Simulation summary

## K3LaF6 (space group C2/m), (010) surface, 6.7 Å film
DFT (r2SCAN) results
conduction band minimum below the vacuum level: 1.13 eV

## Ti2PtAl3 (space group P63/mmc), (10-10) surface, 13.4 Å film
DFT (r2SCAN) results
remark: doubtful
work function Φ: 3.99 eV

## Y2C electride (space group R-3m), (11-20) surface, 8.9 Å film
hybrid DFT (HSE06) results
DOS near E$_F$ (about ±0.2 eV): 0.697 states/eV per atom

## W$_2$Nb$_4$C$_5$ (space group C2), Se substituting for C (site 4 of 5), 1 in every 15 substituted
DFT-PBEsol results
DOS near E$_F$ (about ±0.4 eV): 0.431 states/eV per atom

## Pd$_2$Ca$_5$Ge (space group Fmmm), neutral vacancy on the Pd sublattice (site 2 of 2), 32-atom supercell, referenced to the pure elements
DFT-PBEsol results
remark: doubtful: a label or description may not fit the structure that was computed
formation energy E$_f$: 1.70 eV

## Pd6InSb (space group P-6m2), neutral N interstitial, 24-atom cell, from the pure elements
LAK results
remark: doubtful: it includes the strain energy of another functional's geometry
formation energy E$_f$: 3.18 eV

## GaIn$_3$Sc$_2$N$_6$ (space group C2/m), neutral Ga-on-Sc antisite, 36-atom supercell, referenced to the pure elements
r2SCAN+rVV10 results
formation energy E$_f$: 4.01 eV

## Mg5AgSn4 (space group P4/mmm), (110) surface, 9.4 Å film
WC results
calculated E$_g$: 0.00 eV

## In7As5Sb2 (space group Immm), neutral As vacancy (site 1 of 3), 28-atom cell
hybrid DFT (HSE06) results
DOS near E$_F$ (about ±0.4 eV): 0.339 states/eV per atom

## Ta6Al7, (10-11) film, about 13 Å thick
hybrid DFT (HSE06) results
DOS near E$_F$ (about ±0.2 eV): 0.471 states/eV per atom

## Ni3Ga2Al (space group P-3m1)
DFT (LDA) results
DOS near E$_F$ (about ±0.2 eV): 0.432 states/eV per atom

## YCaCu$_2$NaS$_4$ (space group P$\bar{4}$2m)
DFT (r2SCAN) results
remark: doubtful: the cell and its end members may not have kept one structure
ΔH$_{mix}$ relative to Na$_3$CaYS$_4$ (P$\bar{4}$3m) and Cu$_3$CaYS$_4$ (P$\bar{4}$3m): -24.39 meV/atom

## Zn$_2$Cd$_3$Te$_5$ (space group I$\bar{4}$m2)
DFT-PBEsol results
lowest optical phonon frequency at Γ (imaginary shown as negative): 30.54 cm^-1

## Al$_3$In$_4$As$_2$Sb$_5$ (space group Cm), Sn substituting for Al (next to 4 Sb), 1 in every 9 substituted
DFT (r2SCAN) results
calculated ε(lowest unoccupied) − ε(highest occupied): 0.000 eV

## CaSc4Pd5, (110) film, about 9 Å thick (on the ordered crystal's own axes), with La for the outermost Ca
DFT-PBEsol results
average nearest-neighbor distance ⟨d$_{NN}$⟩: 2.712 Å
height difference Δz between the highest and lowest atoms: 7.626 Å
distance from a substituted site to the nearest host atom in the film: 3.112 Å

## AgCu$_3$Sb$_4$S$_8$ (space group Pm)
PET-MAD-S 1.6 (machine-learned potential) results
Hill-averaged shear modulus G$_H$: 21.33 GPa
Young's modulus (Voigt–Reuss–Hill average): 54.52 GPa
largest normal-mode wavenumber at the simulation cell's Brillouin-zone center: 331.1 cm^-1
ΔH$_{mix}$ relative to CuSbS$_2$ (Pnma) and AgSbS$_2$ (Pnma): 4.175 meV/atom
Hill-averaged Poisson ratio: 0.278
longitudinal wave speed c$_L$ in a polycrystal: 3.727 km s⁻¹

## La2ScPd4Sb3 (space group P-4m2), Ag substituting for Pd (site 2 of 3), 6.25% Ag
hybrid DFT (HSE06) results
DOS near E$_F$ (about ±0.4 eV): 0.365 states/eV per atom

## GaMo$_2$C MAX phase (space group P6$_3$/mmc), Li substituting for Mo, 1 in every 16 substituted
r2SCAN-L results
remark: doubtful: it includes the strain energy of another functional's geometry
substitution energy E$_{sub}$: -0.45 eV

## Nb$_2$Zr$_4$HfN$_7$ (space group Cm)
DFT (r2SCAN) results
lattice constant a: 5.551 Å
b-axis length: 3.205 Å
c-axis length: 18.33 Å

## TlNa$_4$I$_5$(100) (space group Immm), film 9.1 angstroms in thickness
mTASK results
conduction band minimum below the vacuum level: 0.50 eV

## NiCo (space group P$\bar{3}$m1), neutral vacancy on the Ni sublattice, Ni-rich environment, 36 atoms per supercell
DFT (r2SCAN) results
formation energy E$_f$: 1.75 eV

## Pt$_3$TeS$_2$Se$_3$, P substituting for Se (site 3 of 3) in a sheet, 1 in every 9 substituted
GFN1-xTB (tight binding) results
calculated largest spacing between adjacent energy levels near the Fermi level: 0.490 eV
calculated ε(lowest unoccupied) − ε(highest occupied): 0.000 eV

## Pd3Te2 (space group Ibam), (010) surface, 21.9 Å film
HSE12 results
calculated E$_g$: 0.00 eV

## RuPtAl2 (space group P4/mmm), neutral Al-on-Ru antisite, 32-atom cell
DFT (r2SCAN) results
mean radial displacement of the defect's first coordination shell (positive outward): 0.074 Å
maximum host-atom displacement Δr$_{max}$: 0.080 Å

## Ga$_6$PAs$_2$Sb$_3$ (space group Cm), neutral Sb-on-As antisite (site 2 of 2), 36-atom supercell, referenced to the pure elements
DFT-PBEsol results
formation energy E$_f$: 0.51 eV

## Fe$_2$CuSrF$_8$ (space group Cmmm)
PET-OMat-S (machine-learned potential) results
remark: doubtful: it relaxed to a cell whose proportions differ from the given one's by over 8%
largest normal-mode wavenumber at the simulation cell's Brillouin-zone center: 422.3 cm^-1

## Cu$_4$RhNb (space group F$\bar{4}$3m), vanadium substituting for Nb, 1 in every 4 substituted
DFT (r2SCAN) results
DOS near E$_F$ (about ±0.4 eV): 0.434 states/eV per atom

## Al2CuAgTe4 (100) (space group I-42m), 9.1 Å film
DFT-PBEsol results
ionization energy: 4.98 eV

## Ba$_2$H$_3$I (space group P$\bar{3}$m1), neutral vacancy on the Ba sublattice, 24-atom supercell, referenced to the pure elements
hybrid DFT (HSE06) results
formation energy E$_f$: 3.55 eV

## BiGaCsH (space group P3m1)
HLE17 results
remark: doubtful: the gap is so narrow that the bands may be crossed or inverted
calculated E$_g$: 0.04 eV

## Zn$_2$Pd$_3$Pt$_2$, thin (100)-oriented layer, film thickness ~13 Å, plane indexed on the ordered lattice, Ni replacing the outermost Pd atoms
hybrid DFT (HSE06) results
calculated E$_g$: 0.00 eV

## Fe$_4$MoMg (space group F$\bar{4}$3m), neutral Mo-on-Fe antisite, 24-atom supercell, referenced to the pure elements
DFT-PBEsol results
remark: doubtful
formation energy E$_f$: 0.74 eV